Calculated properties

Compound & Space group & Case & Method & Result & lab value \\
\hline
Mn₂VGa & Fm3̄m & - & PBEsol+DMFT at 600 K with a fixed double counting, paramagnetic & E_g (DMFT, paramagnetic) 0.0 eV; DMFT mass enhancement 3.26; γ per formula unit (DMFT) 44.9 mJ/(mol K²); largest single-axis instantaneous local moment from dynamical mean-field theory 2.61 μ_B; local magnetic moment at long times in dynamical mean-field theory 1.69 μ_B & - \\
hexagonal dicobalt germanide & - & j: 1.15, double counting: fixed, bands: pbesol, kelvin: 600 & PBEsol+DMFT at 600 K with J = 1.15 eV and a fixed double counting, paramagnetic & E_g (DMFT, paramagnetic) 0.0 eV; DMFT mass enhancement 1.90; γ per formula unit (DMFT) 17.7 mJ/(mol K²); maximum single-axis long-lived local moment of the paramagnetic phase from DMFT 0.70 μ_B; largest single-axis instantaneous local moment from dynamical mean-field theory 1.57 μ_B & Co2Ge (hexagonal, P63/mmc): band gap 0 eV (metallic, no gap) \\
pyrochlore Ca₂Ru₂O₇ & - & double counting: fixed, bands: pbesol, kelvin: 600 & PBEsol+DMFT at 600 K with a fixed double counting, paramagnetic & E_g (DMFT, paramagnetic) 0.0 eV; maximum single-axis long-lived local moment of the paramagnetic phase from DMFT 1.18 μ_B; largest single-axis instantaneous local moment from dynamical mean-field theory 1.99 μ_B & - \\
MoFe2 Laves phase & P63/mmc & - & r²SCAN+DMFT at 600 K with a fixed double counting, paramagnetic & E_g (DMFT, paramagnetic) 0.0 eV; largest single-axis instantaneous local moment from dynamical mean-field theory 1.97 μ_B; local magnetic moment at long times in dynamical mean-field theory 0.76 μ_B & - \\